When Au₂AgCu₂Sn₂ (C2/m) is calculated with r²SCAN, the mean distance from the Sn site to its 13 nearest neighbours is 3.093 Å.